DFT results

YSc2InN4 (space group I-4m2), +1.5% biaxial strain in the (001) plane, other dimensions held by WC → calculated band gap 0.73 eV
ScPb2NbO6 (space group Amm2), +2% biaxial strain in the (001) plane, other dimensions held by LAK → energy relative to the unstrained cell 9.141 meV/atom, mean in-plane stress, positive in tension 5.218 GPa
W5Ge3 (space group P63/mcm), +1.5% biaxial strain in the (0001) plane by GGA-PBEsol → volume 15.4 Å³/atom
hcp Sn (space group P6$_{3}$/mmc), pressure: 1.5 GPa by GGA-PBE → change in volume -3.352 %
SnOS (space group P2$_{1}$3) by GGA-PBEsol → bulk modulus 93 GPa
LiV$_{2}$O$_{4}$ spinel, initial space group Fd-3m by MACE-MPA-0 (machine-learned potential) → energy relative to the P21/m structure -55.86 meV/atom
β-LiAl, pressure: 5 GPa by PET-OMat-S (machine-learned potential) → volume 14.6 Å³/atom
ReS2Te2V (space group P-6m2) by rev-vdW-DF2 → density of states within about 0.2 eV of the Fermi level 0.534 states/eV per atom
GaAlN$_{2}$ (space group P3m1) by GGA-PBE → calculated band gap 2.73 eV
NbZrTi2O8 (space group P-4m2) by MACE-MPA-0 (machine-learned potential) (remark: without LO-TO splitting) → top optical phonon 643 cm-1
Co$_{4}$TaZrSi$_{4}$ (space group C2/m) by MACE-MPA-0 (machine-learned potential) → bulk modulus 208 GPa
CuCo$_{2}$ (space group P-3m1) by EAM (force field) → shear modulus (Hill average) 60.82 GPa, Young's modulus (Hill average) 160.8 GPa, elastic constant C11 261.5 GPa, elastic constant C12 111.3 GPa, elastic constant C13 83.99 GPa, elastic constant C33 276.5 GPa
K$_{3}$NaTe$_{2}$O$_{6}$ (space group P-3), -2.4% (0001) biaxial strain by optB86b-vdW → hole mass (harmonic mean over directions) 2.084 m_e
CoPd$_{2}$NiGe$_{4}$ (space group Pm), -0.5% (001) biaxial strain by GGA-PBE → lattice constant a 5.585 Å, lattice constant b 3.430 Å, lattice constant c 6.215 Å, density 8.662 g/cm³, mean distance to the nearest neighbour 2.406 Å, shortest distance from Pd to its first shell of neighbours 2.466 Å
RbFe$_{2}$Bi$_{2}$ (space group I4/mmm), ↑↓↑↓ spin stacking of (110) planes by PW91 → net moment 0.00 μB/atom
CuBiSbCl (space group P3m1) by PBE+D3(BJ) (remark: doubtful) → hole mass (harmonic mean over directions) 0.194 m_e
Ti$_{2}$NbMoS$_{8}$ (space group C2/m), +1% (100) biaxial strain by GGA-PBEsol → longest distance from Nb to its first shell of neighbours 2.449 Å, strain normal to the (100) plane -0.862 %
Y$_{3}$GaAlN$_{5}$ (space group Cm) by MACE-MPA-0 (machine-learned potential) (remark: without LO-TO splitting) → top optical phonon 578 cm-1
Mo$_{2}$CuAl$_{5}$ (space group P4/mmm) by r²SCAN (remark: doubtful: it includes the strain energy of another functional's geometry) → energy of formation -0.31 eV/atom
TiMo$_{2}$NiGe$_{8}$ (space group Pm), -1% (010) biaxial strain by SevenNet-l3i5 (machine-learned potential) → volume 16.3 Å³/atom
La$_{2}$CdS$_{4}$ (space group Fd-3m) by GGA-PBE (remark: doubtful) → hole mass (harmonic mean over directions) 0.823 m_e
HfNbO4 (space group P-4m2) by GGA-PBE → volume 11.0 Å³/atom
Pb2TiSnO6 (space group P4mm) by LDA → hole mass (harmonic mean over directions) 0.566 m_e
SrRuO$_{3}$ (space group I4/mcm), uniaxially strained by +2% along [110] by GGA-PBE → net moment 0.37 μB/atom; vs experimental value: unstrained SrRuO3 (perovskite): saturation moment per atom 0.32 μB (approximate, ground state)